| Formula | Symmetry | System | Theory | Remark | Result |
|---|---|---|---|---|---|
| amorphous Ga-Zn-O with Ga:Zn = 1:5 | - | Zn atom (neighbours O at 1.90, 1.96, 1.96 and 2.01 Å; nearest metal Zn at 2.59 Å; 3.76 Å from the defect) at an O vacancy (charge +2; the missing O was bonded to 1 Ga and 2 Zn; nearest metals Ga at 2.4 Å, Zn at 2.7 Å, Zn at 2.7 Å, Zn at 2.7 Å and Zn at 2.8 Å) | LAK ΔSCF on r2SCAN geometries | not checked against measurements; a learned potential made the glass; without the cell's charged background, about 0.2 eV higher per unit of positive charge | core-level Zn 2p binding-energy shift (relative to its element's mean in the defect-free film) 0.30 eV |
| In-Ga-Zn oxide (amorphous, 1:4:1 metal atomic ratio) | - | Zn atom (neighbours O at 1.90, 1.96, 1.98 and 2.10 Å; nearest metal Ga at 2.89 Å; 2.66 Å from the defect) at an O vacancy (charge +2; the missing O was bonded to 2 Ga and 1 Zn; nearest metals Ga at 1.6 Å, Ga at 2.4 Å, Zn at 2.7 Å, Ga at 3.0 Å and Ga at 3.5 Å) | r2SCAN ΔSCF | not checked against measurements; a learned potential made the glass; includes a lasting rearrangement of the glass; without the cell's charged background, about 0.2 eV higher per unit of positive charge | core-level Zn 2p binding-energy shift (relative to its element's mean in the defect-free film) 0.72 eV |
| In-Ga-Zn oxide (amorphous, 1:1:2 metal atomic ratio) | - | Zn atom (neighbours O at 1.86, 1.98 and 2.02 Å; H at 1.63 Å; nearest metal Ga at 2.90 Å; 1.63 Å from the defect) at interstitial H (charge -1; as H on metal; nearest metals Zn at 1.6 Å, In at 1.9 Å, Ga at 2.5 Å, Ga at 3.0 Å and Ga at 3.4 Å) | HSE06 ΔSCF on r2SCAN geometries | not checked against measurements; a learned potential made the glass; usually not the lowest form at this charge; includes a lasting rearrangement of the glass; without the cell's charged background, about 0.2 eV higher per unit of positive charge | core-level Zn 2p binding-energy shift (relative to its element's mean in the defect-free film) -0.19 eV |
| amorphous In-Zn oxide (In:Zn = 1:5) | - | Zn atom (with a share of the trapped electrons; neighbours O at 1.98 and 1.99 Å; nearest metal Zn at 2.36 Å; 1.65 Å from the defect) at an O vacancy (charge 0; the missing O was bonded to 1 In and 3 Zn; nearest metals Zn at 1.6 Å, Zn at 2.1 Å, Zn at 2.3 Å, In at 2.6 Å and Zn at 3.3 Å) | LAK ΔSCF on r2SCAN geometries | not checked against measurements; a learned potential made the glass | core-level Zn 2p binding-energy shift (relative to its element's mean in the defect-free film) 0.54 eV |
| amorphous Ga-Zn-O with Ga:Zn = 1:2 | - | Zn atom (neighbours O at 1.96, 2.01 and 2.05 Å; H at 1.70 Å; nearest metal Zn at 2.90 Å; 1.7 Å from the defect) at an O vacancy holding two H (charge 0; as two H on metals; the missing O was bonded to 4 Zn; nearest metals Zn at 1.6 Å, Zn at 1.8 Å, Zn at 2.3 Å, Zn at 2.6 Å and Zn at 3.4 Å) | LAK ΔSCF on r2SCAN geometries | not checked against measurements; a learned potential made the glass | core-level Zn 2p binding-energy shift (relative to its element's mean in the defect-free film) 0.37 eV |
| In-Ga-Zn oxide (amorphous, 1:3:6 metal atomic ratio) | - | Zn atom (with a share of the trapped electrons; neighbours O at 1.94, 1.94 and 2.37 Å; nearest metal Ga at 2.36 Å; 1.82 Å from the defect) at an O vacancy with one H 4.0 Å away (charge -1; as H on metal; the missing O was bonded to 2 Ga and 2 Zn; the metals nearest to the vacant site are Ga at 1.3 Å, Zn at 1.8 Å, Zn at 2.0 Å, Zn at 3.1 Å and Ga at 3.6 Å) | HSE06 ΔSCF on r2SCAN geometries | not checked against measurements; a learned potential made the glass; metals trap two of the electrons, and in HSE06 such forms are almost never as stable as charge +1; includes a lasting rearrangement of the glass; without the cell's charged background, about 0.2 eV higher per unit of positive charge | core-level Zn 2p binding-energy shift (relative to its element's mean in the defect-free film) 0.33 eV |
| amorphous Ga-Zn-O with Ga:Zn = 2:1 | - | Zn atom (with a share of the trapped electrons; neighbours O at 1.90, 2.01 and 2.46 Å; nearest metal Ga at 2.36 Å; 2.55 Å from the defect) at interstitial H (charge -1; as a hydroxyl; nearest metals Ga at 2.4 Å, Zn at 2.5 Å, Zn at 2.6 Å, Zn at 2.6 Å and Ga at 2.7 Å) | r2SCAN ΔSCF | not checked against measurements; a learned potential made the glass; metals trap two of the electrons; includes a lasting rearrangement of the glass; without the cell's charged background, about 0.2 eV higher per unit of positive charge | core-level Zn 2p binding-energy shift (relative to its element's mean in the defect-free film) -0.02 eV |
| InGaZnO₄ with an amorphous structure | - | nearest metal to an H on metal at interstitial H (charge -1) | HSE06 ΔSCF on r2SCAN geometries | not checked against measurements; a learned potential made the glass; without the cell's charged background, about 0.2 eV higher per unit of positive charge; some sites include a lasting rearrangement of the glass; most sites probably have a lower form | core-level Zn 2p binding-energy shift (relative to its element's mean in the defect-free film, lowest of 31 sites where that is Zn) -0.62 eV; core-level Zn 2p binding-energy shift (relative to its element's mean in the defect-free film, highest of 31 sites where that is Zn) 0.49 eV; core-level Zn 2p binding-energy shift (relative to its element's mean in the defect-free film, mean over the 19 sites where it's bonded to 3 O and 1 H) 0.01 eV |
| zinc-blende ZnSe | F-43m | In on Zn's site next to a vacancy of Se, charge +1, atom: Zn with 3 Se at 2.38 to 2.39 Å, 2.8 Å from the defect | HSE06 ΔSCF on r2SCAN geometries | such values missed their lab check, which had only other elements | core-level Zn 2p binding-energy shift (relative to the perfect crystal) 0.81 eV |
| amorphous In-Zn-O with In:Zn = 1:2 | - | Zn atom (neighbours O at 1.92, 1.95 and 1.99 Å; H at 1.63 Å; nearest metal Zn at 2.80 Å; 1.63 Å from the defect) at an O vacancy holding one H (charge -1; as H on metal; the missing O was bonded to 4 Zn; nearest metals Zn at 1.8 Å, Zn at 1.8 Å, Zn at 2.0 Å, Zn at 2.1 Å and Zn at 2.9 Å) | HSE06 ΔSCF on r2SCAN geometries | not checked against measurements; a learned potential made the glass; it may ionize in a larger cell; metals trap two of the electrons, and in HSE06 such forms are almost never as stable as charge +1; without the cell's charged background, about 0.2 eV higher per unit of positive charge | core-level Zn 2p binding-energy shift (relative to its element's mean in the defect-free film) 0.06 eV |
| simulation model 2 of a non-crystalline SiO₂ layer over non-crystalline InGaZnO₄ | - | Zn atom (bonded to 2 O at 1.91 to 1.93 Å and 1 N at 1.92 Å; bonded to the added N; 1.0 Å into the amorphous InGaZnO4 from the interface) at an O vacancy with 2 N in place of 2 O beside it (charge 0; 2.6 Å into the amorphous InGaZnO4 from the interface) in a stack | HSE06 ΔSCF | atoms' shifts narrowly missed their lab check; one small model of the interface; includes a wider rearrangement of the stack; atoms move off their sites | core-level Zn 2p binding-energy shift (relative to the mean line inside the amorphous InGaZnO4 without the defect) 0.00 eV |
| amorphous In-Zn oxide (In:Zn = 1:1) | - | Zn atom (neighbours O at 1.99, 2.00 and 2.06 Å; H at 1.66 Å; nearest metal Zn at 2.91 Å; 1.66 Å from the defect) at an O vacancy with one H 2.2 Å away (charge -1; as H on metal; the missing O was bonded to 2 In and 1 Zn; the metals nearest to the vacant site are Zn at 1.7 Å, In at 1.7 Å, In at 1.9 Å, Zn at 3.1 Å and Zn at 3.5 Å) | LAK ΔSCF on r2SCAN geometries | not checked against measurements; a learned potential made the glass; it may ionize in a larger cell; metals trap two of the electrons, and in HSE06 such forms are almost never as stable as charge +1; without the cell's charged background, about 0.2 eV higher per unit of positive charge | core-level Zn 2p binding-energy shift (relative to its element's mean in the defect-free film) -0.44 eV |
| In-Ga-Zn oxide (amorphous, 2:1:3 metal atomic ratio) | - | Zn atom (neighbours O at 1.89, 1.94, 1.97 and 2.05 Å; nearest metal Zn at 2.73 Å; 2.72 Å from the defect) at interstitial H (charge +1; as a hydroxyl; nearest metals Ga at 2.4 Å, In at 2.5 Å, Zn at 2.6 Å, Zn at 2.7 Å and In at 3.2 Å) | HSE06 ΔSCF on r2SCAN geometries | not checked against measurements; a learned potential made the glass; includes a lasting rearrangement of the glass; without the cell's charged background, about 0.2 eV higher per unit of positive charge | core-level Zn 2p binding-energy shift (relative to its element's mean in the defect-free film) 0.17 eV |